Crystal & System & Method & Remark & Adsorption energy of the intact molecule, negative when bound [eV] \\
\hline
amorphous TiO2 with 4.1 OH per nm² & bis(ethylcyclopentadienyl)ruthenium adsorbed on a full inhibitor layer of bis(dimethylamino)dimethylsilane (bound by SiMe2(NMe2)2 + H* → SiC4H12N* + C2H7N; 2.0 per nm²), 1.46 nm² cell & rev-vdW-DF2//r2SCAN+rVV10 & not checked against measurements; one patch of a glass that a learned potential made & -0.70 \\